First-principles data

compound & case & theory & remark & result \\
\hline
clean C54-TiSi$_2$(001) slab & surface Ti atom (bonded to 8 Si, and to Br of the adsorbate; 0.1 Å above the adsorbate-free surface's top heavy atom) beside reacted HBr (split into Br (on Ti) and H (on Si and Ti)), coverage = 0.64/nm2 & RPBE ΔSCF on r2SCAN+rVV10 geometries & its lab check passed, but had no case like this; the thin slab distorts; the surface is metastable, as it has a lower form; its calibration, in a metal, may not carry over; other products may be lower & core-level Ti 2p3/2 binding energy (from the Fermi level, calibrated to one measured line) 454.19 eV \\
hydroxylated anatase TiO$_2$(001) slab with 4.7 terminally bound OH per nm² of surface & surface Ti atom (bonded to 6 O; 1.5 Å below the adsorbate-free surface's top heavy atom) beside the adsorbed product of the step O-TiCl3* + H2O → O-TiCl2(OH)* + HCl (earlier: TiCl4 binds at O-H and loses Cl as HCl), coverage = 0.78/nm2 & HSE06 ΔSCF on r2SCAN+rVV10 geometries & its lab check passed, but had no case like this; the real surface's full reconstruction is left out; its calibration, in a metal, may not carry over; the product may have lower forms; less sure for a transition metal in a compound & core-level Ti 2p3/2 binding energy (from the vacuum level of the adsorbate-free surface, calibrated to one measured line) 463.93 eV \\
clean TiN(100) & surface Ti atom (bonded to 5 N, and to Cl of the adsorbate; 0.1 Å below the adsorbate-free surface's top heavy atom; one of 3 alike) beside reacted SiCl4 (split into Cl3Si (on Ti) and Cl (on Ti)), coverage = 0.86/nm2 & r2SCAN ΔSCF on r2SCAN+rVV10 geometries & its lab check passed, but had no case like this; its calibration, in a metal, may not carry over; other products may be lower & core-level Ti 2p3/2 binding energy (from the Fermi level, calibrated to one measured line) 454.96 eV \\
monoclinic HfO$_2$(010) sandwiched between TiN(001) electrodes with an excess of 3.7 O atoms/nm² & Ti atom (bonded to 2 O at 1.93 to 2.21 Å and 4 N at 2.02 to 2.25 Å; bonded to the added O; in the electrode's outer plane) at O on N's site (in the electrode's outer plane) in a stack & LAK ΔSCF on r2SCAN geometries & atoms' shifts narrowly missed their lab check; one small model of the interface & core-level Ti 2p3/2 binding energy (from the Fermi level, calibrated to one measured line) 455.81 eV; core-level Ti 2p binding-energy shift (relative to the mean line inside the electrode without the defect) 0.98 eV \\
surface-hydroxylated (0001) α-Al$_2$O$_3$ (areal density of bridging OH = 15.3 nm⁻²) & Ti atom (bonded to 4 Br, and to 3 O of the surface) of intact adsorbed TiBr4, coverage = 0.73/nm2 & r2SCAN ΔSCF on r2SCAN+rVV10 geometries & its lab check passed, but had no case like this; its calibration, in a metal, may not carry over; less sure, as electrons probably drifted into a level that the hole pulls down; less sure for a transition metal in a compound & core-level Ti 2p3/2 binding energy (from the vacuum level of the adsorbate-free surface, calibrated to one measured line) 461.86 eV \\